Calculated properties

BaPbSe$_{2}$ in P6$_{3}$/mmc | r2SCAN meta-GGA | computed smallest direct gap: 1.730 eV
Ti$_{2}$S in P6$_{3}$/mmc | HISS | computed band gap: 0.00 eV [experiment: Ti2S (Pnnm): band gap 0 eV (metallic, no gap)]
Cd$_{3}$ZnSe$_{3}$Te in Cm, P = 3 GPa | HSE06 hybrid DFT | computed smallest direct gap: 1.461 eV
MgGa$_{2}$Se$_{3}$Te in P1 | r²SCAN+D3(BJ)-ATM (remark: doubtful: it includes the strain energy of another functional's geometry) | energy of formation: -0.83 eV per atom
Hg3SeTe2 in P63mc | r²SCAN+D4 | computed band gap: 0.00 eV
BaMgPH in P3m1 | r2SCAN meta-GGA | energy of formation: -0.96 eV per atom
MgHg$_{4}$S$_{4}$Se in R3m, biaxially strained by +0.8% in the (0001) plane | CHGNet 0.3.0 (machine-learned potential) | lowest optical phonon at the zone centre (negative if imaginary): 13.54 cm⁻¹
MoRu$_{3}$ in P6$_{3}$/mmc, keeping the MoCo$_{3}$ lattice | r2SCAN meta-GGA (remark: without LO-TO splitting) | top optical phonon: 376 cm⁻¹
Cd$_{2}$ZnO$_{3}$ in Cc, P = 5 GPa | r²SCAN+D4 | volume: 13.9 Å³ per atom
Ba$_{3}$Sc$_{2}$ZrS$_{7}$O$_{2}$ in C2/m | r2SCAN meta-GGA | mean distance from O to its 2 nearest neighbours: 1.979 Å | mean distance from S to its 2 nearest neighbours: 2.585 Å
NbCoPdSi$_{2}$ in I-4m2 | GGA-PBEsol | energy of formation: -0.52 eV per atom
CdHgBe5S7 in R3m | PET-OMAD-S+D3(BJ) (machine-learned potential) | energy of formation: -0.87 eV per atom